First-principles data

DFT (r2SCAN) predicts that CaNiRuGe2 (space group I-4m2) has a product of resistivity and electron mean free path along the least favourable axis of 19.8 ×10⁻¹⁶ Ω m². DFT (r2SCAN) gives Ta2IrGa3 (space group P63/mmc) a product of resistivity and electron mean free path along the least favourable axis of 25.5 ×10⁻¹⁶ Ω m². DFT (r2SCAN) gives MgHf (space group R-3m) a product of resistivity and electron mean free path along the least favourable axis of 31.7 ×10⁻¹⁶ Ω m². DFT (r2SCAN) predicts that SrPd3Ge (space group Imma) has a product of resistivity and electron mean free path along the least favourable axis of 22.4 ×10⁻¹⁶ Ω m². r²SCAN+rVV10 gives Ac2Rh2I (space group P-6m2) a product of resistivity and electron mean free path along the least favourable axis of 363 ×10⁻¹⁶ Ω m². r²SCAN+rVV10 gives RbHgSnTe3 (space group Cmcm) a product of resistivity and electron mean free path along the least favourable axis of 84.6 ×10⁻¹⁶ Ω m². DFT (r2SCAN) gives Ba2Au3Ga4Ge (space group P-4m2) a product of resistivity and electron mean free path along the least favourable axis of 49.2 ×10⁻¹⁶ Ω m². DFT (r2SCAN) predicts that YPt2Zn (space group R-3m) has a product of resistivity and electron mean free path along the least favourable axis of 24.1 ×10⁻¹⁶ Ω m². DFT (r2SCAN) gives Zr4C2Bi (space group R-3m) a product of resistivity and electron mean free path along the least favourable axis of 42.4 ×10⁻¹⁶ Ω m² and a current spin polarization of -4 %. DFT (r2SCAN) predicts that V8WMo4 (space group Cm) has a product of resistivity and electron mean free path along the least favourable axis of 21.8 ×10⁻¹⁶ Ω m². DFT (r2SCAN) gives SrPd2Al10 (space group Cmcm) a product of resistivity and electron mean free path along the least favourable axis of 27.2 ×10⁻¹⁶ Ω m². r²SCAN+U predicts that AgCu2GeF8 (space group P-1) has a product of resistivity and electron mean free path along the least favourable axis of 315 ×10⁻¹⁶ Ω m² and a current spin polarization of -100 %. DFT (r2SCAN) predicts that Hf5ZrN4 (space group C2/m) has a product of resistivity and electron mean free path along the least favourable axis of 28.2 ×10⁻¹⁶ Ω m². DFT (r2SCAN) predicts that Ba3YbNb2O9 (space group P-3m1) has a product of resistivity and electron mean free path along the least favourable axis of 65.3 ×10⁻¹⁶ Ω m² and a current spin polarization of -52 %. DFT (r2SCAN) gives La3Au4Zn4 (space group Immm) a product of resistivity and electron mean free path along the least favourable axis of 21.9 ×10⁻¹⁶ Ω m². DFT (r2SCAN) predicts that Zn2CrN3 (space group Cmc21) has a product of resistivity and electron mean free path along the least favourable axis of 231 ×10⁻¹⁶ Ω m² and a current spin polarization of 100 %. DFT (r2SCAN) gives Sr2CaRh2 (space group Immm) a product of resistivity and electron mean free path along the least favourable axis of 30.4 ×10⁻¹⁶ Ω m². DFT (r2SCAN) gives Sc9Ga3O2 (space group P-3m1) a product of resistivity and electron mean free path along the least favourable axis of 43.1 ×10⁻¹⁶ Ω m² and a current spin polarization of 11 %. DFT (r2SCAN) predicts that LaAuIn (space group P-62m) has a product of resistivity and electron mean free path along the least favourable axis of 44.2 ×10⁻¹⁶ Ω m². DFT (r2SCAN) predicts that ScAgGa2 (space group P4/mmm) has a product of resistivity and electron mean free path along the least favourable axis of 11.4 ×10⁻¹⁶ Ω m². DFT (r2SCAN) gives Ba3Ge5 (space group Cmcm) a product of resistivity and electron mean free path along the least favourable axis of 40.9 ×10⁻¹⁶ Ω m². DFT (r2SCAN) gives CoNiPt (space group I4mm) a product of resistivity and electron mean free path along the least favourable axis of 12.8 ×10⁻¹⁶ Ω m² and a current spin polarization of 47 %. DFT (r2SCAN) predicts that CaIrGaSn (space group Amm2) has a product of resistivity and electron mean free path along the least favourable axis of 27.6 ×10⁻¹⁶ Ω m². DFT (r2SCAN) predicts that La7Sn3N2 (space group Cmmm) has a product of resistivity and electron mean free path along the least favourable axis of 37.4 ×10⁻¹⁶ Ω m². DFT (r2SCAN) gives SrLa3Ru (space group Cmmm) a product of resistivity and electron mean free path along the least favourable axis of 31.0 ×10⁻¹⁶ Ω m². DFT (r2SCAN) predicts that Y2ZnGa (space group P4/mmm) has a product of resistivity and electron mean free path along the least favourable axis of 15.2 ×10⁻¹⁶ Ω m². DFT (r2SCAN) predicts that Sc2CrFeSi2C (space group Cm) has a product of resistivity and electron mean free path along the least favourable axis of 81.1 ×10⁻¹⁶ Ω m². DFT (r2SCAN) predicts that TmCo4B (space group P6/mmm) has a product of resistivity and electron mean free path along the least favourable axis of 16.6 ×10⁻¹⁶ Ω m² and a current spin polarization of 46 %. DFT (r2SCAN) gives Ti9Ta4Al11 (space group Cmmm) a product of resistivity and electron mean free path along the least favourable axis of 26.2 ×10⁻¹⁶ Ω m² and a current spin polarization of 6 %. r²SCAN+rVV10 gives La5Ru2Te2 (space group Cmce) a product of resistivity and electron mean free path along the least favourable axis of 171 ×10⁻¹⁶ Ω m² and a current spin polarization of -4 %. DFT (r2SCAN) predicts that Th2OsInPb (space group P21/m) has a product of resistivity and electron mean free path along the least favourable axis of 33.9 ×10⁻¹⁶ Ω m². DFT (r2SCAN) predicts that Ti2MoRh (space group P4/mmm) has a product of resistivity and electron mean free path along the least favourable axis of 14.1 ×10⁻¹⁶ Ω m².